DFT results

Within PBE+D3(BJ), InGaBAl3P6 (space group Cm) (remark: doubtful: it includes the strain energy of another functional's geometry) is found to have a mixing energy relative to InGa2Al3P6 and InB2Al3P6 in the Cm structure of 28.83 meV atom⁻¹.